First-principles data

- tetragonal ZnAg2O4 (No. 88): r²SCAN density 7.08 g/cm³
- cubic Ag4SrF12 (No. 229): r²SCAN density 4.27 g/cm³
- tetragonal YLaBC2 (No. 107): r²SCAN (remark: elastically unstable) density 5.47 g/cm³
- orthorhombic In3ZnMg3 (No. 65): r²SCAN density 5.16 g/cm³
- hexagonal Al3Hf5 (No. 193): r²SCAN density 10 g/cm³
- Li4NH (I41/a): r²SCAN density 1.24 g/cm³
- SrPd6Bi4 (P-6m2): r²SCAN density 10.9 g/cm³
- CuAl(SO4)2 (C2/m): r²SCAN density 3.13 g/cm³
- cubic Ni9Co7 (No. 221): r²SCAN (remark: elastically unstable) density 8.92 g/cm³
- orthorhombic PtEr3 (No. 62): r²SCAN density 11 g/cm³
- LaNbVO6 (C2): r²SCAN+U density 5.22 g/cm³
- monoclinic UCrRbO6 (No. 14): r²SCAN+U density 5.33 g/cm³